Calculated properties

bare Rh(111), W atom (bonded to O and 4 Cl, and to 2 Rh of the surface) of intact adsorbed WOCl4, coverage 1.01 per nm²
functional: RPBE ΔSCF on r2SCAN+rVV10 geometries
remark: its lab check passed, but had no case like this; partly dissociated, with a bond stretched by over 18%; its calibration, in a metal, may not carry over; at best metastable, as a reacted form is lower; less sure for a transition metal in a compound
BE(W 4f7/2) relative to the Fermi edge with single-line experimental calibration: 32.94 eV

amorphous Al2O3 between W(110) electrodes, W atom (bonded to 1 O at 2.12 Å and 10 W at 2.67 to 3.23 Å; in the electrode's outer plane) in a stack
functional: LAK ΔSCF on r2SCAN geometries
remark: atoms' shifts narrowly missed their lab check; one small model of the interface; the stack has a lower, rebuilt form
W 4f7/2 CEBE (zero at E_F, scale calibrated to one measured line): 31.28 eV
W 4f core-level shift relative to the mean binding energy inside the electrode: 0.10 eV

bare Co(0001), W atom (bonded to 6 C, and to 2 Co of the surface) of intact adsorbed W(CO)6, coverage 1.19 per nm²
functional: PBEsol ΔSCF on r2SCAN+rVV10 geometries
remark: its lab check passed, but had no case like this; its calibration, in a metal, may not carry over; at best metastable, as a reacted form is lower; less sure for a transition metal in a compound
BE(W 4f7/2) relative to the Fermi edge with single-line experimental calibration: 31.13 eV

half-monolayer (2×1) phase of O in triply coordinated sites on W(110), surface W atom (bonded to H, O and 10 W; 1.1 Å below the adsorbate-free surface's top heavy atom) beside the adsorbed product of the step N2H4 → NHNH2* + H* (N2H4 dissociates at a bond to H), surface coverage 0.88 nm⁻²
functional: RPBE ΔSCF on r2SCAN+rVV10 geometries
remark: its lab check passed, but had no case like this; the product may have lower forms
BE(W 4f7/2) relative to the Fermi edge with single-line experimental calibration: 31.56 eV
W 4f7/2 CLS relative to the substrate component: 0.17 eV

clean TiN(100), W atom (in Cl4W; bonded to 4 Cl, and to N of the surface) of the adsorbed product of the step WCl5 → WCl4* + Cl*, surface coverage 0.86 nm⁻²
functional: RPBE ΔSCF on r2SCAN+rVV10 geometries
remark: its lab check passed, but had no case like this; may be in another magnetic state; its calibration, in a metal, may not carry over; the product may have lower forms; less sure for a transition metal in a compound
BE(W 4f7/2) relative to the Fermi edge with single-line experimental calibration: 31.89 eV

W(110)/monoclinic HfO2(010)/W(110) with an excess of 5.6 O atoms nm⁻², W atom (bonded to 1 C at 2.03 Å, 1 O at 2.55 Å and 9 W at 2.65 to 3.19 Å; bonded to the added C; in the electrode's outer plane) at C on O's site (1.5 Å outside the electrode's outer plane) in a stack
functional: LAK ΔSCF on r2SCAN geometries
remark: atoms' shifts narrowly missed their lab check; one small model of the interface
W 4f7/2 CEBE (zero at E_F, scale calibrated to one measured line): 31.04 eV
W 4f binding energy shift with respect to the average peak position within the electrode without the defect: -0.12 eV

bare Al(111) surface, W atom (in C5O5W; bonded to 5 C, and to 3 Al of the surface) of the adsorbed product of the step W(CO)6 → W(CO)5* + CO*, surface coverage 0.91 nm⁻²
functional: RPBE ΔSCF on r2SCAN+rVV10 geometries
remark: its lab check passed, but had no case like this; its calibration, in a metal, may not carry over; the product may have lower forms; less sure for a transition metal in a compound
BE(W 4f7/2) relative to the Fermi edge with single-line experimental calibration: 31.70 eV